DFT results

Task: estimate the r2SCAN+rVV10 result for the Wulff shape of monoclinic (P21/c) ZrO2 (with water at a chemical potential of -1.0 eV from a free molecule's energy at 0 K, built from the faces (-101), (-111), (001), (010), (011), (100), (101), (110), (111)) (remark: not checked against measurements).
Answer: area share of the (011) faces 14 %, area share of the (110) faces 22 % and area share of the (101) faces 0.0 %